At the r2SCAN+U level, LuCrO₃ (lutetium chromite) (#161) shows a magnetic moment per atom of 0.00 μ_B/atom.
At the r²SCAN level, Ba₂YCu₃O₈ (#123) shows a density of 6.58 g/cm3, an energy relative to competing phases of 88 meV per atom, a cohesive energy (E_coh) of 4.94 eV atom⁻¹ and a D(EF) of 0.35 per eV per atom.
At the r²SCAN level, BaRuP (P4/nmm) shows a density of 5.43 g/cm3, an energy relative to competing phases of -16 meV per atom, a cohesive energy (E_coh) of 4.89 eV atom⁻¹ and a D(EF) of 0.58 per eV per atom.
At the HSE level, Rb₂TlInH₄ (#59) shows a formation energy per atom of -0.11 eV atom⁻¹.
In the lab, CoPt3 (Pm-3m) shows an ordered moment of 1.64 μB (Cu3Au type, for Co, atomically ordered) and a saturation magnetisation of 0.377 T. According to r²SCAN, CoPt₃ (#221) has a maximum atomic magnetic moment μ_max of 2.30 μB, a magnetization of 0.62 T and an absolute value of the spin polarization at EF of 8 %.
At the r2SCAN+U level, SrMnF₆ (#225) shows a magnetic moment per atom of 0.00 μ_B/atom.
At the r²SCAN level, NiCoVSe₄ (#74) shows a formation energy per atom of -0.54 eV atom⁻¹.
At the GGA-PBE level, Tm₂S₃ (dithulium trisulfide) (#167) shows a modulus of rigidity (G) of 30 GPa and a Young's modulus E of 78 GPa.